First-principles data

PBEsol predicts that AlB2N3 (I-4m2) (+1% (100) biaxial strain, out-of-plane dimension fixed) has a mean distance to the nearest neighbour of 1.655 Å, a shortest distance from B to its first shell of neighbours of 1.612 Å and a longest distance from B to its first shell of neighbours of 1.633 Å.

PBEsol predicts that niccolite (nickel arsenide) (+2% (11-20) biaxial strain, out-of-plane dimension fixed) has a mean distance to the nearest neighbour of 2.446 Å, a shortest distance from Ni to its first shell of neighbours of 2.446 Å and a longest distance from Ni to its first shell of neighbours of 2.520 Å.

PBEsol gives TiNb3 (P4/mmm) (on the lattice of TiW3) a mean distance to the nearest neighbour of 2.723 Å and a mean distance from the Nb site to its 8 nearest neighbours of 2.724 Å.

PBEsol predicts that β-cristobalite-type germanium dioxide (I-42d) (remark: doubtful) has a mean distance to the nearest neighbour of 1.754 Å and a mean distance from the O site to its 2 nearest neighbours of 1.754 Å.

r2SCAN predicts that RhGa3 (Pm-3m) (on the lattice of RhAl3) has a mean distance to the nearest neighbour of 2.719 Å and a mean distance from the Ga site to its 12 nearest neighbours of 2.719 Å.

PBEsol gives calcite calcium carbonate (+1.6% (0001) biaxial strain, out-of-plane dimension fixed) a mean distance to the nearest neighbour of 1.515 Å, a shortest distance from O to its first shell of neighbours of 1.298 Å and a longest distance from O to its first shell of neighbours of 1.298 Å.

PBEsol predicts that rock salt lutetium monosulfide (Fm-3m) (+1.5% (001) biaxial strain, out-of-plane dimension fixed) has a mean distance to the nearest neighbour of 2.654 Å, a shortest distance from Lu to its first shell of neighbours of 2.654 Å and a longest distance from Lu to its first shell of neighbours of 2.693 Å.

PBEsol predicts that CrB-type CaSi (Cmcm) (+1.6% biaxial strain in the (001) plane, other dimensions held) has a mean distance to the nearest neighbour of 2.759 Å, a shortest distance from Ca to its first shell of neighbours of 3.078 Å and a longest distance from Ca to its first shell of neighbours of 3.863 Å.